Computed values

Compound & Case & Theory & Remark & Result \\
\hline
amorphous In-Ga-Zn oxide (In:Ga:Zn = 1:3:2) & O atom (bonded to 1 In, 2 Ga and 1 Zn; 3.31 Å from the defect) at an O vacancy with one H 3.9 Å away (charge -1; as H on metal; the missing O was bonded to 2 Ga and 1 Zn; the metals nearest to the vacant site are Zn at 1.2 Å, Ga at 1.8 Å, Ga at 2.2 Å, Zn at 3.1 Å and Zn at 3.6 Å) & r2SCAN & such values missed their lab check; a learned potential made the glass; metals trap two of the electrons, and in HSE06 such forms are almost never as stable as charge +1; includes a lasting rearrangement of the glass & quadrupole coupling C_Q of ¹⁷O 2.85 MHz; field-gradient asymmetry η 0.75 \\
amorphous InGaZnO$_4$ generated with a cooling rate of 270 K/ps & O atom (bonded to 1 In and 2 Ga; 2.81 Å from the defect) at an O vacancy with one H 2.3 Å away (charge -1; as H on metal; the missing O was bonded to 2 In and 2 Zn; the metals nearest to the vacant site are Zn at 1.6 Å, In at 1.8 Å, Zn at 1.9 Å, In at 2.3 Å and Ga at 3.4 Å) & HSE06 on r2SCAN geometries & such values missed their lab check; a learned potential made the glass; it may ionize in a larger cell; metals trap two of the electrons, and in HSE06 such forms are almost never as stable as charge +1 & quadrupole coupling C_Q of ¹⁷O 4.27 MHz \\
amorphous 1:4:1 indium-gallium-zinc oxide & O atom (bonded to 1 In, 1 Ga and 1 Zn; 2.65 Å from the defect) at an O vacancy (charge +2; the missing O was bonded to 1 In and 2 Ga; nearest metals Ga at 2.1 Å, In at 2.1 Å, Ga at 2.6 Å, Ga at 3.0 Å and In at 3.5 Å) & r2SCAN & such values missed their lab check; a learned potential made the glass & quadrupole coupling C_Q of ¹⁷O 5.81 MHz; field-gradient asymmetry η 0.36 \\
amorphous Ga$_2$O$_3$ & O atom (bonded to 3 Ga; 2.87 Å from the defect) at an O vacancy (charge +2; the missing O was bonded to 3 Ga; nearest metals Ga at 1.7 Å, Ga at 2.1 Å, Ga at 2.8 Å, Ga at 3.1 Å and Ga at 3.6 Å) & r2SCAN & such values missed their lab check; a learned potential made the glass; includes a lasting rearrangement of the glass & quadrupole coupling C_Q of ¹⁷O 5.42 MHz; field-gradient asymmetry η 0.40 \\
non-crystalline In-Ga oxide of metal composition In:Ga = 2:1 & O atom (bonded to 4 In; 3.81 Å from the defect) at an O vacancy holding one H (charge -1; as H on metal; the missing O was bonded to 2 In and 1 Ga; nearest metals Ga at 1.6 Å, In at 1.9 Å, In at 2.4 Å, In at 3.1 Å and Ga at 3.1 Å) & HSE06 on r2SCAN geometries & such values missed their lab check; a learned potential made the glass; metals trap two of the electrons, and in HSE06 such forms are almost never as stable as charge +1 & quadrupole coupling C_Q of ¹⁷O 1.87 MHz \\
amorphous 2:3:1 indium-gallium-zinc oxide & O atom (bonded to 1 In and 2 Ga; to 3 Ga without the defect; 2.46 Å from the defect) at interstitial H (charge -1; as a hydroxyl; nearest metals Ga at 2.4 Å, Ga at 2.5 Å, In at 2.6 Å, Ga at 2.7 Å and In at 2.9 Å) & LAK on r2SCAN geometries & such values missed their lab check; a learned potential made the glass; it may ionize in a larger cell; metals trap two of the electrons, and in HSE06 such forms are almost never as stable as charge +1 & quadrupole coupling C_Q of ¹⁷O 5.16 MHz \\
non-crystalline Ga-Zn oxide of metal composition Ga:Zn = 2:1 & O atom (bonded to 2 Ga and 1 Zn; 2.93 Å from the defect) at an O vacancy (charge 0; the missing O was bonded to 2 Ga and 1 Zn; nearest metals Ga at 1.5 Å, Ga at 1.6 Å, Zn at 2.4 Å, Zn at 3.1 Å and Ga at 3.2 Å) & LAK on r2SCAN geometries & such values missed their lab check; a learned potential made the glass & quadrupole coupling C_Q of ¹⁷O 2.90 MHz \\
amorphous In-Zn oxide (In:Zn = 5:1) & O atom (bonded to 4 In; 2.96 Å from the defect) at an O vacancy (charge 0; the missing O was bonded to 3 In and 1 Zn; nearest metals In at 2.0 Å, In at 2.2 Å, In at 2.5 Å, Zn at 3.3 Å and In at 3.5 Å) & r2SCAN & such values missed their lab check; a learned potential made the glass; it may ionize in a larger cell & quadrupole coupling C_Q of ¹⁷O -2.73 MHz; field-gradient asymmetry η 0.41 \\
non-crystalline In-Ga oxide of metal composition In:Ga = 1:1 & O atom (neighbours Ga at 1.85 Å (which has 4 O), Ga at 1.88 Å (5 O), In at 2.00 Å (5 O); 2.44 Å from the defect) at interstitial H (charge -1; as H on metal; nearest metals Ga at 1.8 Å, In at 2.1 Å, In at 2.3 Å, In at 3.0 Å and Ga at 3.3 Å) & r2SCAN & such values missed their lab check; a learned potential made the glass; usually not the lowest form at this charge & quadrupole coupling C_Q of ¹⁷O 4.86 MHz; field-gradient asymmetry η 0.25 \\
non-crystalline In-Ga oxide of metal composition In:Ga = 1:2 & O atom (bonded to 2 In and 1 Ga at 1.85 to 2.35 Å), defect-free, quenched sample 8 & r2SCAN with semicore states & such values missed their lab check; a learned potential made the glass & quadrupole coupling C_Q of ¹⁷O 5.52 MHz \\
amorphous In-Ga oxide (In:Ga = 1:5) & O atom (bonded to 2 In and 2 Ga; 2.80 Å from the defect) at interstitial H (charge +1; as a hydroxyl; nearest metals Ga at 2.5 Å, In at 2.6 Å, Ga at 2.6 Å, Ga at 2.7 Å and In at 2.8 Å) & LAK on r2SCAN geometries & such values missed their lab check; a learned potential made the glass & quadrupole coupling C_Q of ¹⁷O -2.47 MHz \\
amorphous In-Zn oxide (In:Zn = 1:2) & O atom (neighbours Zn at 2.05 Å (which has 4 O), In at 2.09 Å (4 O), In at 2.11 Å (5 O); 2.55 Å from the defect) at an O vacancy holding two H (charge 0; as two H on metals; the missing O was bonded to 2 In and 1 Zn; nearest metals Zn at 1.8 Å, In at 1.9 Å, In at 2.4 Å, In at 3.1 Å and Zn at 3.6 Å) & HSE06 on r2SCAN geometries & such values missed their lab check; a learned potential made the glass & quadrupole coupling C_Q of ¹⁷O -6.01 MHz; field-gradient asymmetry η 0.80 \\
non-crystalline Ga-Zn oxide of metal composition Ga:Zn = 5:1 & O atom (bonded to 3 Ga at 1.87 to 2.04 Å), defect-free, quenched sample 5 & r2SCAN with semicore states & such values missed their lab check; a learned potential made the glass & quadrupole coupling C_Q of ¹⁷O 4.75 MHz \\
amorphous Ga-Zn oxide (Ga:Zn = 1:1) & O atom (bonded to 1 Ga and 3 Zn; 3.93 Å from the defect) at an O vacancy holding two H (charge +2; as one H on metal and a hydroxyl; the missing O was bonded to 2 Ga and 1 Zn; nearest metals Ga at 1.8 Å, Zn at 2.2 Å, Ga at 2.9 Å, Zn at 3.1 Å and Ga at 3.2 Å) & LAK on r2SCAN geometries & such values missed their lab check; a learned potential made the glass; the sign means little, as η is near 1 & quadrupole coupling C_Q of ¹⁷O 2.63 MHz \\
amorphous 3:2:1 indium-gallium-zinc oxide & O atom (bonded to 2 In and 2 Ga; 3.41 Å from the defect) at interstitial H (charge -1; as H on metal; nearest metals Zn at 1.7 Å, Zn at 1.8 Å, Ga at 3.1 Å, Zn at 3.1 Å and Ga at 3.2 Å) & r2SCAN & such values missed their lab check; a learned potential made the glass; usually not the lowest form at this charge & quadrupole coupling C_Q of ¹⁷O 3.48 MHz; field-gradient asymmetry η 0.88 \\
amorphous In-Ga-Zn oxide (In:Ga:Zn = 3:1:1) & O atom (bonded to 2 In and 1 Ga; 3.58 Å from the defect) at an O vacancy (charge +2; the missing O was bonded to 3 In and 1 Zn; nearest metals Zn at 2.1 Å, In at 2.3 Å, In at 2.4 Å, In at 2.6 Å and Ga at 3.8 Å) & r2SCAN & such values missed their lab check; a learned potential made the glass & quadrupole coupling C_Q of ¹⁷O 5.15 MHz; field-gradient asymmetry η 0.69 \\